Calculated properties

Within r²SCAN+U, LiMo6Cl13 (P-1, No. 2) is found to have a shear modulus μ of 4.7 GPa, an E of 11.8 GPa, a ν of 0.24, a density of 3.24 g/cm^3, a K of 5.7 GPa and a universal elastic anisotropy (A_U) of 5.4.